Calculated properties

compound & space group & case & functional & remark & result \\
\hline
N dangling bond (backed by two Si) near the interface of Si$_2$N$_2$O on Si(001) & - & a-Si$_2$N$_2$O side of interface 2, d = 3.2 Å & HISS & one site in one model; the same calculation in HSE06 missed its lab check & (0/-1) charge transition level above the Si VBM 0.16 eV \\
Lu$_8$Te & P$\bar{6}$2m, #189 & r2SCAN-relaxed structure & LAK & - & Sharvin conductance per unit area through the (0001) plane 0.533 ×10¹⁵ S/m²; Sharvin conductance per unit area through the (10$\bar{1}$0) plane 0.201 ×10¹⁵ S/m²; Sharvin conductance per unit area through the (11$\bar{2}$0) plane 0.202 ×10¹⁵ S/m²; Sharvin conductance per unit area through the (10$\bar{1}$1) plane 0.491 ×10¹⁵ S/m² \\
gas-phase dissociative electron attachment e⁻ + BMe2(NCO) → BMe2⁻ + NCO & - & - & ωB97M-V//ωB97X-D3(BJ) & not checked against measurements & thermochemical reaction threshold ΔE(0 K) 5.84 eV \\
amorphous indium zinc oxide with an atomic In:Zn ratio of 1:5 & - & Zn atom (neighbours O at 1.91, 1.92 and 1.95 Å; nearest metal Zn at 2.69 Å; 2.02 Å from the defect) at an O vacancy (charge +1; the missing O was bonded to 1 In and 4 Zn; nearest metals Zn at 2.0 Å, Zn at 2.0 Å, Zn at 2.0 Å, In at 2.5 Å and Zn at 2.7 Å) & LAK on r2SCAN geometries & a learned potential made the glass; it may ionize in a larger cell; this form is never the stable one in HSE06 & l = 0 component of the spin population in the atom's PAW augmentation sphere 0.026 electrons; spin-up minus spin-down p occupancy of the atom's PAW sphere 0.038 electrons; d-projected spin population within the atomic PAW sphere 0.006 electrons \\
aqueous [BiF(H2O)7]²⁺ & - & dodecahedral, singlet & B3LYP-D4/C-PCM with no outer waters & - & highest harmonic vibrational frequency 3833 1/cm \\
non-crystalline Ta$_2$O$_5$ with 4.7 OH nm⁻², on which O-H* + MoO$_2$Cl$_2$ → O-MoO$_2$Cl* + HCl has taken place & - & reaction MoO2Cl* + H2 → MoHO2* + HCl, supercell area 1.27 nm², p$_{gas}$ = 10 Pa & transition-state theory on optB88-vdW//r2SCAN+rVV10 & not checked against measurements; one patch of a glass that a learned potential made; the precursor's own reaction is doubtful; the reference surface relaxed to a lower form; the slab has a lower form & Arrhenius activation energy at 250 °C, relative to the adsorbed state 1.43 eV; log k (base 10, k in s⁻¹) for the surface reaction from the adsorbed state at 250 °C -3.6; log10 of the rate constant of the reverse reaction in s⁻¹ at 250 °C 9.6; Arrhenius activation energy for desorption of the gaseous product at 250 °C 0.33 eV; lg(k$_{des}$/s⁻¹) for gaseous product desorption, T = 250 °C 11.8; log10 of the reactive sticking coefficient at 250 °C -16.6 \\
polar orthorhombic HfO$_2$ & Pca2$_1$, #29 & oxygen interstitial (O$_\text{i}$), charge +1, spin 1/2, about C1 symmetry, nucleus: O with 1 O at 1.32 Å and 2 Hf at 2.14 to 2.19 Å, part of the defect and with the most spin & HSE06 & this charge is never the stable one; the electron may be partly the host's own & ¹⁷O Fermi contact term -44.3 MHz; A$_{dip}$(¹⁷O) (A∥ = A$_{iso}$ + 2A_dip) -89.9 MHz; net spin within the atom's Voronoi cell 0.493 electrons; local s-channel spin population (PAW-sphere projection) 0.008 electrons; site-projected net spin of p character (PAW sphere) 0.428 electrons \\
neutral Mn atom interacting with a neutral Ge atom in vacuum & - & energy: CM frame, scattering: classical, potential: repulsive part, state: lowest found & scalar-relativistic Hartree-Fock & not checked against measurements & diffusion cross section at 100 eV 3.80 Å²; diffusion cross section at 300 eV 2.29 Å²; diffusion cross section at 1000 eV 1.15 Å²; diffusion cross section at 3000 eV 0.587 Å² \\
amorphous 5:1:3 indium-gallium-zinc oxide & - & 8 Ga atoms, defect-free, melt-quenched sample 1 & r²SCAN & not checked against measurements; a learned potential made the glass & mean initial-state Ga 1s BE shift of the 8 atoms with 4 O nearest neighbors (vs. the overall Ga mean) 0.00 eV \\
AlNi & Pm$\bar{3}$m, #221 & uniaxial tension along [111] superimposed on a constant hydrostatic pressure of 4 GPa, other stress components relaxed, stress and strain relative to the hydrostatic state & r²SCAN & - & ΔV/V$_0$ at 1% tensile strain 0.6 %; ΔV/V$_0$ at 2.5% tensile strain 1.4 %; ΔV/V$_0$ at 5% tensile strain 2.9 %; ΔV/V$_0$ at 7.5% tensile strain 4.3 %; ΔV/V$_0$ at 10% tensile strain 5.7 %; ΔV/V$_0$ at 12.5% tensile strain 7.0 % \\
neutral Cu atom interacting with a neutral Tc atom in vacuum & - & for the lowest-energy unrestricted determinant found & scalar-relativistic r2SCAN & - & net number of unpaired spins at a separation of 0.7 Å 2; net number of unpaired spins at a separation of 0.8 Å 2; net number of unpaired spins at a separation of 0.9 Å 2; net number of unpaired spins at a separation of 1 Å 2; net number of unpaired spins at a separation of 1.1 Å 2; net number of unpaired spins at a separation of 1.2 Å 2 \\
N on O's site in amorphous In-Ga-Zn oxide (In:Ga:Zn = 10:1:1) & - & at an O site originally bonded to In at 2.09 Å, In at 2.15 Å, In at 2.18 Å & r²SCAN & a learned potential made the glass; not checked against measurements, and a related check on crystals missed; the RPA puts such levels lower in energy; one site in one model & (+/−) CTL below the CBM 0.31 eV \\